With DFT (LDA), we obtain for a sheet of HfBiTe (two layers, turned 180°, Te over Bi) a work function of 4.9 eV.

Calculations on a sheet of SnZnS2 (two layers, parallel, S over S) with rVV10 (remark: doubtful) yield a work function of 3.4 eV.

Calculations on an isolated sheet of Ta₂CSeTe (bilayer, parallel stacking, Te over C) with r2SCAN+D3(BJ) (remark: doubtful) yield a work function of 5.1 eV.

With DFT (LDA), we obtain for an isolated sheet of SnAsSe₃ (2L, parallel orientation, Se eclipsing Se) a work function of 5.3 eV.

Calculations on a sheet of WSTe (two layers, turned 180°, S over W) with DFT (LDA) (remark: doubtful) yield a work function of 3.1 eV.

With r2SCAN+D3(BJ), we obtain for an isolated sheet of TaSe₂ a work function of 4.7 eV.

With rev-vdW-DF2, we obtain for an isolated sheet of ZnSnO₃ (bilayer, 0° twist, O over deeper-lying O) (remark: doubtful) a work function of 5.8 eV.

With HISS+SOC, we obtain for an isolated sheet of Co₂AsTe₂ (bilayer, parallel stacking, Te over Co) (remark: doubtful) a work function of 5.3 eV.

Calculations on an isolated sheet of Ni₃GaTe₂ (double layer, interlayer rotation 180°, Te at the Ga top site) with rMS-RPBEl yield a work function of 4.2 eV.

With DFT (LDA), we obtain for a sheet of TaNbCSe2 (remark: doubtful) a work function of 5.3 eV.

With mBEEF, we obtain for a sheet of PbZnSe2 (two layers, turned 180°, Se over a hollow) (remark: doubtful) a work function of 2.7 eV.

Calculations on an isolated sheet of CoSe with DFT-r2SCAN yield a work function of 4.5 eV.